First-principles data

Compound; Space group; Theory; Result
Li2UNbO6; P21/c; r2SCAN+U; "me* (DOS) 1.5 mₑ; conduction band effective density of states Nc at 300 K 4.8e+19 cm⁻³; spacing of the two lowest conduction bands in the spin channel of the CBM 0.12 eV; m*_DOS,h 40 mₑ; valence band effective density of states Nv at 300 K 6.4e+21 cm⁻³; separation of the two highest valence bands in the VBM spin channel 0.00 eV"
TbErNCl₃; C2/m; r2SCAN+rVV10; "me* (DOS) 1.5 mₑ; conduction band effective density of states Nc at 300 K 4.8e+19 cm⁻³; energy distance from the lowest conduction band to the next 1.46 eV; hole effective mass mp* 2.3 mₑ; m*_DOS,h 7.9 mₑ; valence band effective density of states Nv at 300 K 5.6e+20 cm⁻³"
C₁₂H₈ClN₃OS; P1̄; r2SCAN+rVV10; "me* (DOS) 5.4 mₑ; conduction band effective density of states Nc at 300 K 3.1e+20 cm⁻³; energy distance from the lowest conduction band to the next 0.01 eV; hole effective mass mp* 24 mₑ; m*_DOS,h 10 mₑ; valence band effective density of states Nv at 300 K 8.2e+20 cm⁻³"
C₁₈H₈N₄O₂; C2/m; r2SCAN+rVV10; "me* (DOS) 3.0 mₑ; conduction band effective density of states Nc at 300 K 1.3e+20 cm⁻³; energy distance from the lowest conduction band to the next 0.48 eV; hole effective mass mp* 2.2 mₑ; m*_DOS,h 3.8 mₑ; valence band effective density of states Nv at 300 K 1.9e+20 cm⁻³"
C₆H₅NS₄; P2₁/c; r2SCAN+rVV10; "me* (DOS) 10 mₑ; conduction band effective density of states Nc at 300 K 8.2e+20 cm⁻³; energy distance from the lowest conduction band to the next 0.00 eV; hole effective mass mp* 4.1 mₑ; m*_DOS,h 6.6 mₑ; valence band effective density of states Nv at 300 K 4.2e+20 cm⁻³"
BaFe₂(P₂O₇)₂; P1̄; r2SCAN+U; "me* (DOS) 21 mₑ; conduction band effective density of states Nc at 300 K 2.4e+21 cm⁻³; spacing of the two lowest conduction bands in the spin channel of the CBM 0.04 eV; hole effective mass mp* 11 mₑ; m*_DOS,h 10 mₑ; valence band effective density of states Nv at 300 K 8e+20 cm⁻³"
FeSbF4; C2/m; r2SCAN+U; "me* (DOS) 2.2 mₑ; conduction band effective density of states Nc at 300 K 8.4e+19 cm⁻³; spacing of the two lowest conduction bands in the spin channel of the CBM 2.22 eV; hole effective mass mp* 0.31 mₑ; m*_DOS,h 2.6 mₑ; valence band effective density of states Nv at 300 K 1.1e+20 cm⁻³"
HgI₃; C2; r2SCAN+rVV10; "me* (DOS) 0.99 mₑ; conduction band effective density of states Nc at 300 K 2.5e+19 cm⁻³; energy distance from the lowest conduction band to the next 0.54 eV; hole effective mass mp* 1.5 mₑ; m*_DOS,h 3.5 mₑ; valence band effective density of states Nv at 300 K 1.6e+20 cm⁻³"
LiTlThSe₃; Cmcm; r2SCAN+rVV10; "me* (DOS) 0.91 mₑ; conduction band effective density of states Nc at 300 K 2.2e+19 cm⁻³; energy distance from the lowest conduction band to the next 0.12 eV; hole effective mass mp* 0.92 mₑ; m*_DOS,h 1.4 mₑ; valence band effective density of states Nv at 300 K 4.1e+19 cm⁻³"
C₅H₂F₂N₂O₃; P2₁/c; r2SCAN+rVV10; "me* (DOS) 4.1 mₑ; conduction band effective density of states Nc at 300 K 2e+20 cm⁻³; energy distance from the lowest conduction band to the next 0.00 eV; hole effective mass mp* 4.7 mₑ; m*_DOS,h 4.0 mₑ; valence band effective density of states Nv at 300 K 2e+20 cm⁻³"
Ba₂Ti₁₁O₂₄; P1; DFT (r2SCAN); "me* (DOS) 11 mₑ; conduction band effective density of states Nc at 300 K 9.2e+20 cm⁻³; energy distance from the lowest conduction band to the next 0.03 eV; hole effective mass mp* 3.7 mₑ; m*_DOS,h 4.7 mₑ; valence band effective density of states Nv at 300 K 2.5e+20 cm⁻³"
Sr₂Cr₂F₁₀·H₂O; Cmce; r2SCAN+U; "me* (DOS) 8.6 mₑ; conduction band effective density of states Nc at 300 K 6.3e+20 cm⁻³; spacing of the two lowest conduction bands in the spin channel of the CBM 0.00 eV; m*_DOS,h 32 mₑ; valence band effective density of states Nv at 300 K 4.5e+21 cm⁻³; separation of the two highest valence bands in the VBM spin channel 0.00 eV"
Ba₂CuF₆; Cmce; DFT (r2SCAN); "me* (DOS) 13 mₑ; conduction band effective density of states Nc at 300 K 1.2e+21 cm⁻³; spacing of the two lowest conduction bands in the spin channel of the CBM 0.00 eV; separation between the spin-up and spin-down conduction band minima 3.44 eV; hole effective mass mp* 8.0 mₑ; m*_DOS,h 8.7 mₑ"
Sr2TbCu2GaO7; Ima2; DFT (r2SCAN); "me* (DOS) 2.1 mₑ; conduction band effective density of states Nc at 300 K 7.6e+19 cm⁻³; spacing of the two lowest conduction bands in the spin channel of the CBM 0.01 eV; hole effective mass mp* 0.58 mₑ; m*_DOS,h 2.3 mₑ; valence band effective density of states Nv at 300 K 8.6e+19 cm⁻³"
K₃SmGa₃B₁₂S₁₂I; P6₃22; DFT (r2SCAN); "me* (DOS) 1.5 mₑ; conduction band effective density of states Nc at 300 K 4.6e+19 cm⁻³; energy distance from the lowest conduction band to the next 0.02 eV; hole effective mass mp* 3.5 mₑ; m*_DOS,h 2.6 mₑ; valence band effective density of states Nv at 300 K 1.1e+20 cm⁻³"
apatite-type Ca₅V₃O₁₂Cl; -; DFT (r2SCAN); "me* (DOS) 12 mₑ; conduction band effective density of states Nc at 300 K 1.1e+21 cm⁻³; energy distance from the lowest conduction band to the next 0.00 eV; hole effective mass mp* 6.1 mₑ; m*_DOS,h 8.6 mₑ; valence band effective density of states Nv at 300 K 6.4e+20 cm⁻³"
AgSc(SeO₃)₂; Pnma; DFT (r2SCAN); "me* (DOS) 5.2 mₑ; conduction band effective density of states Nc at 300 K 3e+20 cm⁻³; energy distance from the lowest conduction band to the next 0.00 eV; hole effective mass mp* 5.6 mₑ; m*_DOS,h 11 mₑ; valence band effective density of states Nv at 300 K 8.6e+20 cm⁻³"
pyrochlore Y2Ge2O7; Fd-3m; DFT (r2SCAN); "me* (DOS) 0.34 mₑ; conduction band effective density of states Nc at 300 K 5e+18 cm⁻³; energy distance from the lowest conduction band to the next 1.41 eV; hole effective mass mp* 2.6 mₑ; m*_DOS,h 11 mₑ; valence band effective density of states Nv at 300 K 9.1e+20 cm⁻³"
K₄La₃BiO₈; R3̄m; DFT (r2SCAN); "me* (DOS) 2.3 mₑ; conduction band effective density of states Nc at 300 K 8.9e+19 cm⁻³; energy distance from the lowest conduction band to the next 0.46 eV; hole effective mass mp* 2.1 mₑ; m*_DOS,h 8.3 mₑ; valence band effective density of states Nv at 300 K 6.1e+20 cm⁻³"
Cs₂RbNbTe₄; I4̄2m; r2SCAN+rVV10; "me* (DOS) 0.94 mₑ; conduction band effective density of states Nc at 300 K 2.3e+19 cm⁻³; energy distance from the lowest conduction band to the next 0.05 eV; hole effective mass mp* 1.1 mₑ; m*_DOS,h 1.8 mₑ; valence band effective density of states Nv at 300 K 6.1e+19 cm⁻³"
Ca5PdO6; C2/m; DFT (r2SCAN); "me* (DOS) 33 mₑ; conduction band effective density of states Nc at 300 K 4.8e+21 cm⁻³; spacing of the two lowest conduction bands in the spin channel of the CBM 0.00 eV; m*_DOS,h 30 mₑ; valence band effective density of states Nv at 300 K 4e+21 cm⁻³; separation of the two highest valence bands in the VBM spin channel 0.00 eV"
Sr₅InSe₆; C2/m; r2SCAN+rVV10; "me* (DOS) 5.2 mₑ; conduction band effective density of states Nc at 300 K 3e+20 cm⁻³; spacing of the two lowest conduction bands in the spin channel of the CBM 1.13 eV; hole effective mass mp* 5.0 mₑ; m*_DOS,h 9.0 mₑ; valence band effective density of states Nv at 300 K 6.8e+20 cm⁻³"
K₈(H₆TeO₆)(P₈O₂₄)·2H₂O; P1̄; DFT (r2SCAN); "me* (DOS) 2.4 mₑ; conduction band effective density of states Nc at 300 K 9.1e+19 cm⁻³; energy distance from the lowest conduction band to the next 1.58 eV; m*_DOS,h 21 mₑ; valence band effective density of states Nv at 300 K 2.4e+21 cm⁻³; ΔE(VB1–VB2) 0.00 eV"
Li₂Bi(CO₃)(PO₄); P2₁; DFT (r2SCAN); "me* (DOS) 5.9 mₑ; conduction band effective density of states Nc at 300 K 3.6e+20 cm⁻³; energy distance from the lowest conduction band to the next 0.00 eV; hole effective mass mp* 1.5 mₑ; m*_DOS,h 7.4 mₑ; valence band effective density of states Nv at 300 K 5.1e+20 cm⁻³"